monoclinic C4H8N2O3 [No. 14]; r²SCAN+rVV10 shifted to the HSE06 gap; onset of direct absorption at 1 per μm: 6.11 eV; computed onset above band gap: 0.07 eV; onset of direct absorption at 10 per μm: 6.41 eV; direct absorption at 589 nm: 0.00 per μm; efficiency of an ideal solar cell 0.5 μm thick by direct absorption: 0.0 %
triclinic C22H24Cl2Cu2F2N4O12 [No. 2]; r²SCAN+rVV10 shifted to the HSE06 gap; refractive index at 589 nm (at 36° from b): 1.55; refractive index at 589 nm (at 23° from a): 1.99; refractive index at 589 nm (at 47° from c): 2.01